Calculated properties

With r2SCAN molecular dynamics, we obtain for the recoil ejection of O from the surface of bare α-quartz SiO2(0001), closed by siloxane bridges (kick 25° from the outward normal at a random open azimuth to the O atom, which has 2 O-Si bonds to the surface and is outermost, 1.44 nm² cell at 0 K, one trajectory after a recoil of 11.57 eV) a magnetisation integrated within the O's atomic spheres at t = 5.47 fs of 0.00 Bohr magnetons, a magnetisation integrated within the O's atomic spheres at t = 11.01 fs of 0.00 Bohr magnetons, a magnetisation integrated within the O's atomic spheres at t = 20.35 fs of 1.21 Bohr magnetons, a magnetisation integrated within the O's atomic spheres at t = 33.13 fs of 1.43 Bohr magnetons, a magnetisation integrated within the O's atomic spheres at t = 50.49 fs of 1.56 Bohr magnetons and a magnetisation integrated within the O's atomic spheres at t = 66.17 fs of 1.57 Bohr magnetons.